| Compound | System | Functional | Average P–Ge bond length (3 bonds of the defect P, 64-site supercell, single k-point) [angstrom] |
|---|---|---|---|
| Ge | P_{Ge}-As_{Ge}, at the measured lattice, charge 0, C3v symmetry | RPBE | 2.344 |